Calculated properties

polar orthorhombic (Pca21) Hf$_{0.5}$Zr$_{0.5}$O$_2$ with In on 12.5% of the cation sites and Ta on 12.5% of the cation sites, no applied stress, Hf$_{12}$Zr$_{12}$In$_4$Ta$_4$O$_{64}$ quasirandom supercell (one configuration), homogeneous reversal via polar-spacer layer interchange; r2SCAN+rVV10; volume per cation at the transition state 35.29 Å³; calculated band gap E$_g$ (at the transition state) 4.5 eV
non-polar orthorhombic (Pbcn) HfO2 with Al on 12.5% of the cation sites and compensating vacancies on 3.12% of the O sites, with the dopants filling adjacent cation planes in turn, normal to the polar phase's c axis, Hf$_{28}$Al$_4$O$_{62}$ cell at its equilibrium lattice parameters; r2SCAN+rVV10; crystal volume per cation-sublattice site 35.14 Å³
Al-doped polar orthorhombic Hf$_{0.5}$Zr$_{0.5}$O$_2$ (Pca2₁) with Al on 6.25% of cation sites and charge-compensating vacancies on 1.56% of O sites, biaxially strained (+2%) (111) film, single Hf$_{15}$Zr$_{15}$Al$_2$O$_{63}$ SQS, coherent polarization reversal through the tetragonal structure; r2SCAN+rVV10 (remark: the tetragonal structure is distorted); volume per cation at the transition state 33.78 Å³; calculated band gap E$_g$ (at the transition state) 4.2 eV
vacancy-compensated layered hexagonal Al$_{0.67}$Sc$_{0.33}$N (buckling fixed at zero, 12.5 cation% Ca, 4.17% of N sites vacant), zero stress, one Al$_{26}$Sc$_{16}$Ca$_6$N$_{46}$ special quasirandom structure (SQS); r2SCAN+rVV10; crystal volume per cation-sublattice site 23.43 Å³; ratio of the c to the a lattice parameter 1.256